DFT results

According to HSE06, an Ag3CsSe2(001) slab (C2/m, monoclinic) (top layer Cs, then Se, from the bulk band edges) has an E_vac − E_VBM of 2.79 eV.

At the r2SCAN level, the (011) surface of BaO3 (Aea2) (ending in half a plane of O over Ba, from the bulk band edges) shows an E_vac − E_VBM of 3.92 eV.